| Crystal | Symmetry | Case | Method | Remark | Result |
|---|---|---|---|---|---|
| C₄H₁₂Si | No. 62 | pressure: 4 GPa | rVV10 | - | hole mass (harmonic mean over directions) 1.472 m_e |
| RhAgNiAl₅ | No. 156 | - | SCAN | doubtful: it includes the strain energy of another functional's geometry | formation energy -0.5 eV/atom |
| wurtzite-kesterite Ag₂ZnSiS₄ | - | +1.5% uniaxial strain parallel to [010] | GGA-PBEsol | - | hole mass (harmonic mean over directions) 0.778 m_e; energy relative to the unstrained cell 0.781 meV/atom; uniaxial stress, positive in tension 0.881 GPa |
| Au₈Zn₂In | No. 12 | - | GGA-PBEsol | - | calculated band gap 0.0 eV |